Simulation summary

r²SCAN ΔSCF on r²SCAN+rVV10 geometries run on pristine CoSi₂(111) terminated by a complete Si–Co–Si triple layer, surface Si atom (bonded to 4 Co and 2 Si, and to Zr of the adsorbate; 1.5 Å below the adsorbate-free surface's top heavy atom) beside reacted ZrCl4 (split into Cl3Zr (on Co and Si) and Cl (on Co and Si)), θ = 0.91 nm⁻² (remark: its lab check passed, but had no case like this; other products may be lower) finished: core-level Si 2p3/2 binding energy (from the Fermi level, calibrated to one measured line) = 99.34 eV, core-level Si 2p3/2 binding-energy shift (relative to the substrate's own line) = -0.05 eV, initial-state part of the Si 2p3/2 shift (relative to the substrate's own line) = 0.02 eV, final-state (screening) part of the Si 2p3/2 shift (relative to the substrate's own line) = -0.07 eV